First-principles data

formula, space group, functional, V/N [Å³/atom]
Al4NiRu3, Cmmm, DFT (PBEsol), 13